Simulation summary

r²SCAN+rVV10 gives the band of the C-C stretch of CH bonded to two C and Mg (mixed with the bend of CH bonded to two C and Mg; the higher in wavenumber of 2 such; 2 modes per cell) at the reacting site after the step O-SiMe3* + MgCp2 → O-Mg(C5H5)* + Si(C5H5)Me3 (earlier: SiMe3(NMe2) binds at O-H and loses NMe2 as HNMe2) on α-cristobalite SiO2(101) with 4.9 single silanols per nm² (1.6 nm² cell) (remark: not checked against measurements; the product may have lower forms) an out-of-plane IR intensity per cell of 0.1 km/mol.
PBEsol gives the band of the antisymmetric C-H stretch of CH2 bonded to C and Ru (2 modes per cell) at the reacting site after the step Ru(dmbd)(CO)3 → Ru(dmbd)(CO)2* + CO (dmbd = 2,3-dimethylbutadiene) on (0001)-oriented β-Si<sub>3</sub>N<sub>4</sub> with 6.0 NH<sub>2</sub> and 6.0 NH surface species per nm² (cell area 1.5 nm²) (remark: not checked against measurements; the product may have lower forms) an out-of-plane IR intensity per cell of 2.3 km/mol.